First-principles data

## hexagonal Rb₂Se₂ (rubidium selenide) (space group P6̄2m)
r²SCAN+rVV10 results
remark: without LO-TO splitting
highest optical phonon frequency at Γ: 268 1/cm